Simulation summary

Crystal & Space group & Case & Method & Result \\
\hline
Sc$_{2}$W$_{2}$BC$_{2}$ & P1, #1 & -0.8% biaxial strain in the (001) plane & HSE03 & electronic density of states near the Fermi level (within about 0.4 eV) 0.348 states/eV per atom \\
FeO$_{2}$I & C2/m, #12 & - & optPBE-vdW & electronic density of states near the Fermi level (within about 0.4 eV) 0.683 states/eV per atom; maximum site-projected spin moment 3.642 Bohr magnetons \\
VFe$_{4}$AlSi$_{2}$ & R3m, #160 & R3m order with 25% unlike pairs & vdW-DF2 & electronic density of states near the Fermi level (within about 0.4 eV) 0.470 states/eV per atom \\
Mg2Ge & Pnma & - & r2SCAN & electronic density of states near the Fermi level (within about 0.4 eV) 0.150 states/eV per atom \\
TaW$_{3}$SSe$_{7}$ & P3m1, #156 & - & r²SCAN+rVV10 & electronic density of states near the Fermi level (within about 0.4 eV) 0.198 states/eV per atom \\
Ca3V2O7 & I4/mmm & - & r2SCAN & electronic density of states near the Fermi level (within about 0.4 eV) 0.327 states/eV per atom; spin polarisation in the vicinity of the Fermi level 86.54 %; maximum site-projected spin moment 0.976 Bohr magnetons \\
HfPd$_{6}$Al & Cmmm, #65 & Cmmm order & PBEsol & electronic density of states near the Fermi level (within about 0.4 eV) 0.499 states/eV per atom; relative energy vs. P4/mmm ordering 15.07 meV atom⁻¹ \\
ZrPt$_{2}$Ga & P4$_{2}$/mmc, #131 & - & HSE06 & electronic density of states near the Fermi level (within about 0.4 eV) 0.414 states/eV per atom \\